the gas-phase reaction [RhCl(PF3)2]2 → 2 RhCl(PF3)2 was studied in ωB97M-V//PBE0-D3(BJ) (remark: not checked against measurements), where its dissociation enthalpy at 298 K equals 252.3 kJ/mol, its Gibbs energy of reaction at 298 K and 1 bar equals 186 kJ/mol, its Gibbs energy of reaction at 500 K and 1 bar equals 139 kJ/mol and its Gibbs energy of reaction at 700 K and 1 bar equals 94 kJ/mol.